Simulation summary

1. ZrCl (#166), isolated sheet, N = 2 layers: DFT-LDA work function 4.10 eV